r2SCAN run on AuSnNb2S4 (P-3m1, no. 164) finished: unscreened plasma energy of free electrons = 3.45 eV, least unscreened plasma energy over polarisations = 1.66 eV, lowest plasmon = 19.95 eV, sunlight absorbed by an opaque piece = 58 %, daylight through a 10 nm film = 40 %, width of hyperbolic range = 0.36 eV
r²SCAN+rVV10 run on Ta3VMoSe10 (R3m, no. 160) finished: elastic constant (C11) = 163 GPa, elastic constant (C12) = 48.3 GPa, elastic constant (C13) = 11.6 GPa, elastic constant (C33) = 44.4 GPa, elastic constant (C44) = 12.4 GPa, elastic constant (C14) = -3.2 GPa
r²SCAN+rVV10 run on Ba6PdSb2N (P21/c, no. 14) finished: net spin moment (with spin-orbit coupling) = 0.97 μB per formula unit
r2SCAN run on Ba2Pd3ZnSn4 (P-4m2, no. 115) finished: states at the Fermi level = 0.47 per eV per atom